Within r2SCAN, tetragonal K2SrP4O12 (I-4) is found to have a formation energy of -2.6 eV per atom.